First-principles data

PET-MAD-S 1.6 (machine-learned potential) run on GeSi2N4 (space group P21/m), (010) surface, 4.5 Å film finished: E_surf = 2.84 J/m2
DFT-PBEsol run on δ-tungsten mononitride, (11-20) facet, film 8.5 angstroms in thickness finished: E_surf = 2.05 J/m2
PET-MAD-S 1.6 (machine-learned potential) run on CuAl2-type NiTa2, (101) facet, film 3.8 angstroms in thickness finished: E_surf = 2.86 J/m2
PET-OMat-S (machine-learned potential) run on FeSi-type RhSn, (001) facet, film 7.7 angstroms in thickness finished: E_surf = 0.93 J/m2
PET-OMAD-S (machine-learned potential) run on orthorhombic TaW (space group #67), (110) facet, film 6.6 angstroms in thickness finished: E_surf = 3.29 J/m2
DFT-PBEsol run on monoclinic FeNiSi2 (space group #4), (100) facet, film 13.4 angstroms in thickness (remark: doubtful: it includes the strain energy of another functional's geometry) finished: E_surf = 1.93 J/m2
DFT-PBE run on hexagonal mercury (Hg) (space group #194), (11-20) facet, film 21.1 angstroms in thickness (remark: doubtful: it includes the strain energy of another functional's geometry) finished: E_surf = -0.02 J/m2
WC run on hexagonal AgLi3 (space group #194), (0001) facet, film 9.3 angstroms in thickness finished: E_surf = 0.76 J/m2
MACE-MPA-0+D3(BJ) (machine-learned potential) run on 3R-copper indium oxide, (11-20) facet, film 8.4 angstroms in thickness finished: E_surf = 1.13 J/m2
optB88-vdW run on TaN (space group P-62m), (10-10) surface, 15.0 Å film (remark: doubtful: it includes the strain energy of another functional's geometry) finished: E_surf = 3.66 J/m2
DFT-r2SCAN run on In3Al2As5 (space group Imm2), (100) surface, 4.2 Å film (remark: doubtful: it includes the strain energy of another functional's geometry) finished: E_surf = 0.55 J/m2
DFT-PBEsol run on GaAl2 (space group C2/m), (100) surface, 14.0 Å film finished: E_surf = 0.74 J/m2